Computed values

| Formula | System | Theory | Mean electron mass [electron masses] | measured |
|---|---|---|---|---|
| 8H-SiC | uniaxially strained by -4.5% along [0001], zero transverse strain | LDA | 0.38 | unstrained SiC (phase not stated): electron mass = 0.6 m_e |